Simulation summary

Crystal & Case & Functional & Remark & Quadrupole coupling C_Q of ⁶⁷Zn [MHz] & Field-gradient asymmetry η \\
\hline
amorphous phase of InGaZnO$_{4}$ (270 K/ps quench) & Zn atom (bonded to 4 O; 3.30 Å from the defect) at an O vacancy holding one H (charge +1; as H on metal; the missing O was bonded to 2 In and 1 Ga; nearest metals Ga at 1.9 Å, In at 2.3 Å, In at 2.6 Å, Zn at 2.8 Å and In at 3.1 Å) & DFT-r2SCAN & such values missed their lab check; a learned potential made the glass & 43.5 & 0.83 \\